Simulation summary

formula & symmetry & case & method & remark & γ$_{surf}$ [J m-2] \\
\hline
LiZr$_{3}$Co$_{3}$SnBi$_{2}$ & No. 156 & (01$\bar{1}$2)-oriented surface, ISPIN = 1 & r2SCAN+rVV10 & may be polar & 2.00 \\
GaSn$_{2}$Br$_{5}$ & No. 140 & (211)-oriented surface & r2SCAN+rVV10 & - & 0.23 \\
BaSr$_{3}$Pd$_{2}$O$_{6}$ & No. 25 & (001)-oriented surface & r²SCAN & - & 0.57 \\
Y$_{2}$RuB$_{6}$ & No. 55 & (210)-oriented surface & r²SCAN & - & 2.68 \\
K$_{2}$InGaSn$_{4}$ & No. 19 & (013)-oriented surface & r2SCAN+rVV10 & perhaps lowered by a distortion & 0.61 \\
MnCo$_{3}$ & No. 123 & (100)-oriented surface & r²SCAN & - & 2.47 \\
PbAs$_{2}$Po$_{4}$ & No. 12 & (10$\bar{1}$)-oriented surface & r2SCAN+rVV10 & - & 0.30 \\
SnO & No. 159 & (10$\bar{1}$0)-oriented surface & r2SCAN+rVV10 & - & 0.42 \\
Bi$_{2}$In$_{2}$Te$_{5}$ & No. 164 & (0001)-oriented surface & r2SCAN+rVV10 & - & 0.17 \\
Ru$_{2}$HfGa & No. 225 & (110)-oriented surface & r²SCAN & - & 2.12 \\
CuNi$_{6}$O$_{12}$ & No. 44 & (101)-oriented surface & r²SCAN & - & 1.15 \\
Li$_{2}$NiPt$_{3}$ & No. 189 & (10$\bar{1}$3)-oriented surface & r²SCAN & - & 1.54 \\
Se$_{5}$S & No. 13 & (100)-oriented surface & r2SCAN+rVV10 & - & 0.19 \\
CsDySiS$_{4}$ & No. 19 & (100)-oriented surface & r2SCAN+rVV10 & - & 0.26 \\
Ca3Mg2Cu2As4 & P-3m1 & (10-12) surface & r²SCAN & - & 0.78 \\
NaPb2LaSnSe5 & Cm & (40-1) surface & r²SCAN & - & 0.30 \\
CaPdO$_{3}$ & No. 63 & (011)-oriented surface & r2SCAN+rVV10 & - & 1.72 \\
Rb3TbF6 & I4/mmm & (101) surface & r²SCAN & perhaps lowered by a distortion & 0.47 \\
BaYAlTiO$_{6}$ & No. 7 & (001)-oriented surface & r²SCAN & - & 1.33 \\
AgZn$_{3}$ & No. 115 & (210)-oriented surface & r²SCAN & - & 0.97 \\
ZnCo$_7$B$_4$ & Amm2 & (100) surface plane & r²SCAN & - & 2.38 \\
MoTc$_{2}$Si & No. 131 & (101)-oriented surface & r²SCAN & - & 2.26 \\
CaGeSeO$_{6}$ & No. 188 & (10$\bar{1}$2)-oriented surface & r²SCAN & may be polar & 1.02 \\
PbPt$_{6}$O$_{8}$ & No. 200 & (100)-oriented surface, same orientation, cut at a different position & r²SCAN & - & 1.68 \\
MgHfO$_{2}$ & No. 194 & (10$\bar{1}$0)-oriented surface & GGA-PBEsol & - & 1.56 \\
Nb$_{2}$Ni & No. 140 & (211)-oriented surface, ISPIN = 1 & r²SCAN & - & 2.45 \\
Ce3MnC3 & Cmcm, #63 & (0 1 0) surface & r²SCAN & - & 1.03 \\
SF$_{4}$ & No. 43 & (131)-oriented surface & r2SCAN+rVV10 & - & 0.09 \\
Y$_{3}$NiRh$_{2}$ & No. 63 & (041)-oriented surface, ISPIN = 1 & r²SCAN & - & 1.18 \\
WRe2C2 & P63/mmc & (20-25) surface & r²SCAN & - & 3.86 \\
rocksalt ThN & No. 225 & (311)-oriented surface & r²SCAN & - & 1.54 \\
Sc$_{2}$MgIr$_{2}$Sb$_{2}$ & No. 115 & (210)-oriented surface & r²SCAN & - & 1.11 \\